First-principles data

Task: estimate the r²SCAN+rVV10 result for In5Al4P9 (space group #119).
Answer: crystal density 3.84 g/cc, decomposition energy (negative if stable) 15 meV/atom and cohesive energy 3.85 eV/atom

Task: estimate the r2SCAN meta-GGA result for Nd7ThB48 (space group #139).
Answer: crystal density 5.20 g/cc, decomposition energy (negative if stable) 3 meV/atom and total DOS at the Fermi energy 0.11 per eV per atom

Q: What does r2SCAN meta-GGA give for V4CP3 (space group #164)?
A: The crystal density is 5.14 g/cc, the cohesive energy is 5.30 eV/atom and the total DOS at the Fermi energy is 0.458 per eV per atom.

Q: What does r2SCAN meta-GGA give for Ca5V3O13 (space group #176)?
A: The crystal density is 3.21 g/cc, the decomposition energy (negative if stable) is 9 meV/atom and the cohesive energy is 5.94 eV/atom.

Q: What does r2SCAN meta-GGA give for Hf5MoN6 (space group #12)?
A: The crystal density is 13.04 g/cc, the decomposition energy (negative if stable) is 105 meV/atom, the cohesive energy is 7.16 eV/atom and the total DOS at the Fermi energy is 0.37 per eV per atom.

Task: estimate the r2SCAN meta-GGA result for CsNbO2F2 (space group #7).
Answer: crystal density 4.81 g/cc, decomposition energy (negative if stable) -7 meV/atom and cohesive energy 5.54 eV/atom

Task: estimate the r²SCAN+rVV10 result for Th2SCl2 (space group R-3m).
Answer: crystal density 7.20 g/cc, decomposition energy (negative if stable) 23 meV/atom, cohesive energy 5.78 eV/atom and total DOS at the Fermi energy 0.34 per eV per atom

Task: estimate the r2SCAN meta-GGA result for ordered WGe0.25Si1.75 (space group #123).
Answer: crystal density 10.08 g/cc, cohesive energy 5.69 eV/atom and total DOS at the Fermi energy 0.386 per eV per atom

Q: What does r2SCAN meta-GGA give for CdAu2SnS4 (space group P2/c)?
A: The crystal density is 6.55 g/cc, the decomposition energy (negative if stable) is 26 meV/atom and the cohesive energy is 3.28 eV/atom.

Task: estimate the r2SCAN meta-GGA result for SrPtAs2 (space group #14).
Answer: crystal density 7.17 g/cc, decomposition energy (negative if stable) 58 meV/atom and cohesive energy 4.23 eV/atom

Q: What does r²SCAN+U give for Mn2TiO6 (space group P1)?
A: The crystal density is 4.59 g/cc.

Task: estimate the r²SCAN+U result for Ba8Fe7GaSi4O28 (space group #1).
Answer: crystal density 4.64 g/cc and decomposition energy (negative if stable) 9 meV/atom

Task: estimate the r2SCAN meta-GGA result for CsCr3S3 (space group #69).
Answer: crystal density 3.75 g/cc, decomposition energy (negative if stable) 109 meV/atom, cohesive energy 3.76 eV/atom and total DOS at the Fermi energy 0.60 per eV per atom

Task: estimate the r²SCAN+rVV10 result for ordered Ge0.5Si0.5O2 (space group #65).
Answer: crystal density 5.37 g/cc, decomposition energy (negative if stable) 69 meV/atom and cohesive energy 5.79 eV/atom

Q: What does optB86b-vdW give for Sc3Ir (space group Cmcm)?
A: The crystal density is 6.53 g/cc, the decomposition energy (negative if stable) is 62 meV/atom and the total DOS at the Fermi energy is 1.04 per eV per atom.

Task: estimate the r²SCAN+rVV10 result for BaZrTe3 (space group #194).
Answer: crystal density 5.89 g/cc, decomposition energy (negative if stable) 85 meV/atom, cohesive energy 4.54 eV/atom and total DOS at the Fermi energy 0.33 per eV per atom

Q: What does r²SCAN+rVV10 give for rhombohedral diantimony triselenide (space group #166)?
A: The crystal density is 5.87 g/cc, the decomposition energy (negative if stable) is 17 meV/atom and the cohesive energy is 3.01 eV/atom.
In experiments on Sb2Se3 (Pnma), the cohesive energy is 2.82 eV per atom (heats of formation). In experiments on Sb2Se3 (orthorhombic, Pnma), the density is 5.81 g/cm³ (298 K).

Q: What does r2SCAN meta-GGA give for FePd3 (space group P63/mmc)?
A: The crystal density is 10.82 g/cc, the decomposition energy (negative if stable) is 6 meV/atom, the cohesive energy is 4.39 eV/atom and the total DOS at the Fermi energy is 0.48 per eV per atom.

Task: estimate the r2SCAN meta-GGA result for In2S3 (diindium trisulfide) (space group #70).
Answer: crystal density 4.69 g/cc, decomposition energy (negative if stable) 34 meV/atom and cohesive energy 3.47 eV/atom
In the lab, In2S3 (I41/amd) shows a cohesive energy of 3.45 eV per atom (heats of formation). In the lab, In2S3 (β, I41/amd) shows a density of 4.613 g/cm³ (single crystal).

Q: What does r2SCAN meta-GGA give for Cd2PI (space group #19)?
A: The crystal density is 4.75 g/cc, the decomposition energy (negative if stable) is 12 meV/atom and the cohesive energy is 2.08 eV/atom.

Task: estimate the r2SCAN meta-GGA result for Zr8C3O2 (space group C2/m).
Answer: crystal density 6.61 g/cc, decomposition energy (negative if stable) 76 meV/atom, cohesive energy 7.06 eV/atom and total DOS at the Fermi energy 0.50 per eV per atom

Task: estimate the r²SCAN+rVV10 result for Mo2CS2 (space group #166).
Answer: crystal density 6.09 g/cc, decomposition energy (negative if stable) 85 meV/atom, cohesive energy 5.76 eV/atom and total DOS at the Fermi energy 0.32 per eV per atom

Task: estimate the HSE06 hybrid DFT result for Tm6SeO12 (space group #148).
Answer: crystal density 9.00 g/cc and decomposition energy (negative if stable) 13 meV/atom

Task: estimate the r²SCAN+rVV10 result for NbReTe4 (space group Pmma).
Answer: crystal density 8.35 g/cc and cohesive energy 4.45 eV/atom

Task: estimate the r²SCAN+rVV10 result for ordered CdGeTe1.5Se0.5 (space group #160).
Answer: crystal density 5.92 g/cc, decomposition energy (negative if stable) 52 meV/atom and cohesive energy 2.92 eV/atom

Q: What does r2SCAN meta-GGA give for Bi3TeO7 (space group #20)?
A: The crystal density is 8.54 g/cc, the decomposition energy (negative if stable) is 136 meV/atom, the cohesive energy is 3.78 eV/atom and the total DOS at the Fermi energy is 0.14 per eV per atom.

Task: estimate the r²SCAN+rVV10 result for GeTeSe (space group #24).
Answer: crystal density 5.03 g/cc, decomposition energy (negative if stable) 21 meV/atom and cohesive energy 3.24 eV/atom
In experiments on GeTeSe (α), the density is 5.6 g/cm³.

Task: estimate the r²SCAN+rVV10 result for (NH4)2K10NaZn6RhF28 (space group #1).
Answer: crystal density 3.49 g/cc and cohesive energy 3.84 eV/atom

Q: What does r2SCAN meta-GGA give for Li2CuVSe2S2 (space group #31)?
A: The crystal density is 3.47 g/cc, the decomposition energy (negative if stable) is 87 meV/atom and the cohesive energy is 3.78 eV/atom.

Task: estimate the r2SCAN meta-GGA result for Ba2CdTaO6 (space group #225).
Answer: crystal density 7.48 g/cc, decomposition energy (negative if stable) 80 meV/atom, cohesive energy 5.67 eV/atom and total DOS at the Fermi energy 0.51 per eV per atom

Q: What does r²SCAN+rVV10 give for SmHgMo2O8 (space group #2)?
A: The crystal density is 5.91 g/cc.

Q: What does r²SCAN+rVV10 give for Tl2SiF6 (space group P63mc)?
A: The crystal density is 6.62 g/cc, the decomposition energy (negative if stable) is -53 meV/atom and the cohesive energy is 4.51 eV/atom.
As measured, Tl2SiF6 (Fm-3m) has a density of 5.72 g/cm³.